* FeRuSb6 (C2/m): r2SCAN+rVV10 largest local spin moment inside an integration sphere 2.25 μ_B, energy of the most stable non-altermagnetic spin configuration with respect to the most stable altermagnetic one -3.4 meV per magnetic atom
* Al4 Ni2 Zn1 Zr1 (I4/mmm, No. 139): r²SCAN mean interband ε″ (800–2500 nm) 28
* Co2 F8 Mg1 Pb1 (P2/m, No. 10): HSE06 theoretical Eg^dir 4.93 eV, theoretical band gap with SOC 4.91 eV
* Fe2 O4 Yb1 (C2/m, No. 12): r2SCAN+U σ_abs/V for a small spherical nanoparticle in water at λ = 400–700 nm 4.0 μm²/μm³, σ_abs/V for a small spherical nanoparticle in water at λ = 700–1350 nm 7.1 μm²/μm³
* Ag4 Al2 La1 Zn1 (R-3m, No. 166): r²SCAN magnitude of the Zn quadrupole coupling constant 1.97 MHz, maximum zinc nuclear quadrupole resonance (NQR) frequency 0.591 MHz, Vzz(Al) 0.71 ×10²¹ V/m², asymmetry parameter η of the Al EFG tensor 0.00, magnitude of the Al quadrupole coupling constant 2.51 MHz, maximum aluminum nuclear quadrupole resonance (NQR) frequency 0.753 MHz
* ScIrPtZn (F-43m): r²SCAN Drude plasma frequency 3.81 eV, root-mean-square Fermi velocity 5.99 ×10⁵ m/s, ρ0λ product 23.0 ×10⁻¹⁶ Ω m²
* C18H42O2OsP2 (P-1): r2SCAN+rVV10 mean Bader charge on osmium atoms 1.23 e, mean Bader charge on hydrogen atoms 0.02 e, mean Bader charge on carbon atoms -0.19 e, mean Bader charge on phosphorus atoms 1.64 e, mean Bader charge on oxygen atoms -0.92 e
* Ag5 F12 Sc2 (C2/m, No. 12): r2SCAN shifted to the HSE06 gap index of refraction along b at a wavelength of 589 nm 1.82, refractive index at 589 nm in a direction 9° from the a axis 1.67, refractive index at 589 nm nearly normal to the ab plane 2.00